Computed values

Compound, Space group, Functional, Formation energy [eV/atom]
Ce2Ru2Al, Cmce, r2SCAN meta-GGA, -0.52